{"formula": "HgZn(SCN)4", "sg": "I-4", "xc": "r²SCAN", "elastic tensor component C16 [GPa]": -0.8}